the elementary step CHNH2* → CNH2* + H* on the Al/Cu-terminated η2-CuAl(001) surface, with cell axes ordered b < c < a was studied in harmonic transition-state theory on optB88-vdW//rev-vdW-DF2 (remark: the same calculation in rev-vdW-DF2 missed its lab check on barriers), where its log10 k_fwd (s⁻¹) at 200 °C equals -0.6, its log10 k_fwd (s⁻¹) at 300 °C equals 2.0, its log10 k_fwd (s⁻¹) at 400 °C equals 3.8 and its log₁₀(k_−1/s⁻¹), reverse step, per site with θ = 1 for each reacting adsorbate, T = 300 °C equals 8.6.